Calculated properties

| compound | symmetry | system | functional | remark | result |
|---|---|---|---|---|---|
| Lu (lutetium) | P63/mmc | (0001) face, t_film = 13.4 Å | PBE | doubtful: the cell isn't fully relaxed | surface energy 1.25 J/m2 |
| GeSb2SeTe3 | R3m | neutral Ge vacancy, 28-atom cell | PBE | - | net spin moment of the cell 0.034 μB; largest spin moment on one atom 0.006 μB |